{"compound": "Na2Hf2ZrS6", "space_group": "C2/m", "method": "r2SCAN", "real part of the dielectric constant at a wavelength of 633 nm": 3.9, "ε_2 at 633 nm": 0.38}
{"compound": "tetragonal Al6Au2Ba2Si3", "space_group": "I4mm, No. 107", "method": "r2SCAN", "real part of the dielectric constant at a wavelength of 633 nm": 4.8, "ε_2 at 633 nm": 23}
{"compound": "Ga5Al", "space_group": "I4/mcm", "method": "r2SCAN", "real part of the dielectric constant at a wavelength of 633 nm": -48, "ε_2 at 633 nm": 26}
{"compound": "hexagonal AuCu6Ge2", "space_group": "P-62m, No. 189", "method": "r2SCAN", "real part of the dielectric constant at a wavelength of 633 nm": -12, "ε_2 at 633 nm": 14}
{"compound": "monoclinic Pd5Ti2", "space_group": "C2/c, No. 15", "method": "r2SCAN", "real part of the dielectric constant at a wavelength of 633 nm": 3.6, "ε_2 at 633 nm": 26}
{"compound": "orthorhombic Au5PtSr6", "space_group": "Cmmm, No. 65", "method": "r2SCAN", "real part of the dielectric constant at a wavelength of 633 nm": 0.25, "ε_2 at 633 nm": 5.1}
{"compound": "rhombohedral Al2GaAg2", "space_group": "R-3m, No. 166", "method": "r2SCAN", "real part of the dielectric constant at a wavelength of 633 nm": -31, "ε_2 at 633 nm": 32}
{"compound": "monoclinic La4SiPS2", "space_group": "P2/m, No. 10", "method": "r2SCAN+rVV10", "real part of the dielectric constant at a wavelength of 633 nm": 4.5, "ε_2 at 633 nm": 5.8}
{"compound": "tetragonal Au5Mg4Ca", "space_group": "P4/mmm, No. 123", "method": "r2SCAN", "real part of the dielectric constant at a wavelength of 633 nm": -20, "ε_2 at 633 nm": 15}
{"compound": "tetragonal ordered Mg0.5Zn0.5Cu", "space_group": "P4/mmm, No. 123", "method": "r2SCAN", "real part of the dielectric constant at a wavelength of 633 nm": -8.4, "ε_2 at 633 nm": 5.8}
{"compound": "tetragonal Ni2Y2B2CN", "space_group": "P4mm, No. 99", "method": "r2SCAN", "real part of the dielectric constant at a wavelength of 633 nm": 1.2, "ε_2 at 633 nm": 13}
{"compound": "HfNbCAs", "space_group": "P-3m1", "method": "r2SCAN", "real part of the dielectric constant at a wavelength of 633 nm": 0.35, "ε_2 at 633 nm": 19}